crystal  symmetry  theory  lattice contribution to the thermal conductivity at 300 K, maximum over all directions (Boltzmann transport, HSE06) [W/(m K)]
Bi2O5Sr2  P21/m  HSE06 hybrid DFT  3.00